First-principles data

formula	space group	case	theory	V/N [Å3/atom]
tetragonal cerium zinc nitride (Ce$_3$ZnN)	P4/mmm	-	DFT-r2SCAN	21.2
tetragonal Mg$_2$La$_2$Sb$_2$As	I4/mmm	-	DFT-PBEsol	28.1
orthorhombic intermetallic Co$_5$Ni$_3$Ag$_2$	Amm2	-	DFT-PBEsol	11.7
orthorhombic ordered AlAs$_{0.8}$Sb$_{0.2}$	Imm2	+1.2% biaxial strain in the (001) plane	DFT (LDA)	23.9
Sr3Pd7Cu2	R-3m	at 2.5 GPa	DFT-HSE06	18.6
rhombohedral intermetallic Sc$_4$CdCu$_2$Zn	R$\bar{3}$m	-0.75% biaxial strain in the (0001) plane	r²SCAN+D3(BJ)-ATM	18.1
tetragonal intermetallic CoPt$_7$	I4/mmm	+0.8% biaxial strain in the (001) plane	SevenNet-0 (machine-learned potential)	15.3
PbCu3S2Se2	Fmm2	-	SevenNet-l3i5 (machine-learned potential)	21.9
rhombohedral cadmium zinc selenide (CdZn$_6$Se$_7$)	R3m	-	DFT-HSE06	23.9
orthorhombic Au$_2$CdSiSe$_2$Te$_2$	Fmm2	-	SG4	27.3
orthorhombic Sc$_6$S$_2$OSe$_6$	Imm2	-3.6% biaxial strain in the (001) plane	DFT-HSE06	31.2
AgCdAsS4	I-4	-	DFT-r2SCAN	25.4